r2SCAN+rVV10 gives BaBe3O4 (No. 190) a magnetic moment per atom of 0.00 μB per atom.